First-principles data

Calculations on monolayer α-In$_{2}$Se$_{3}$ (tetrahedral side up) atop monolayer α-In$_{2}$Se$_{3}$ (tetrahedral side down) in the AbBcA BaCcB arrangement (notation starts at the bottom, capitals mark anions, charge added by symmetric dual gating, carriers thermalized at 300 K, structure kept fixed, step is the potential change from the lower vacuum to the upper, each extrapolated to the plane centered between the outermost atoms) with r²SCAN+rVV10 (remark: this method missed its lab check) yield an electrostatic potential jump at a sheet electron density of 3×10¹³ cm⁻² of 10.4 mV. With r²SCAN+rVV10, we obtain for AbA-BcB-AbA-stacked 3-layer WSe$_{2}$ (notation starts at the bottom, capitals mark anions, charge added by symmetric dual gating, carriers thermalized at 300 K, structure kept fixed, step is the potential change from the lower vacuum to the upper, each extrapolated to the plane centered between the outermost atoms) (remark: this method missed its lab check) an electrostatic potential jump at a sheet electron density of 3×10¹³ cm⁻² of 0.0 mV. Calculations on a 4-layer stack of H-MoTe2 in AbA BcB CaC AbA stacking (notation starts at the bottom, capitals mark anions, charge added by symmetric dual gating, carriers thermalized at 300 K, structure kept fixed, step is the potential change from the lower vacuum to the upper, each extrapolated to the plane centered between the outermost atoms) with DFT-LDA (remark: the same calculation in r2SCAN+rVV10 missed its lab check) yield an electrostatic potential jump at a sheet electron density of 3×10¹³ cm⁻² of -77.5 mV. With rev-vdW-DF2 with spin-orbit coupling, we obtain for a 4-layer stack of MoSe2 in AbA BcB AbA BcB stacking (sites lettered from the bottom, anions in capitals, doped by two symmetric gates, carriers at 300 K, atoms held fixed, steps are vacuum above minus below, each extrapolated to the plane midway between the outermost atoms) (remark: the same calculation in r2SCAN+rVV10 missed its lab check) an electrostatic potential jump at a sheet electron density of 3×10¹³ cm⁻² of -37.2 mV. With rev-vdW-DF2 with spin-orbit coupling, we obtain for 4 ML MoS$_{2}$ with layer sequence (AbA)(BcB)(CaC)(AbA) (notation starts at the bottom, capitals mark anions, charge added by symmetric dual gating, carriers thermalized at 300 K, structure kept fixed, step is the potential change from the lower vacuum to the upper, each extrapolated to the plane centered between the outermost atoms) (remark: the same calculation in r2SCAN+rVV10 missed its lab check) an electrostatic potential jump at a sheet electron density of 3×10¹³ cm⁻² of -33.3 mV. With rev-vdW-DF2, we obtain for AbA-BcB-AbA-stacked 3-layer WS$_{2}$ (notation starts at the bottom, capitals mark anions, charge added by symmetric dual gating, carriers thermalized at 300 K, structure kept fixed, step is the potential change from the lower vacuum to the upper, each extrapolated to the plane centered between the outermost atoms) (remark: the same calculation in r2SCAN+rVV10 missed its lab check) an electrostatic potential jump at a sheet electron density of 3×10¹³ cm⁻² of 0.0 mV. With rev-vdW-DF2 with spin-orbit coupling, we obtain for antiparallel bilayer ZrSe$_{2}$ with AbC AcB stacking (notation starts at the bottom, capitals mark anions, charge added by symmetric dual gating, carriers thermalized at 300 K, structure kept fixed, step is the potential change from the lower vacuum to the upper, each extrapolated to the plane centered between the outermost atoms) (remark: the same calculation in r2SCAN+rVV10 missed its lab check) an electrostatic potential jump at a sheet electron density of 3×10¹³ cm⁻² of 25.2 mV.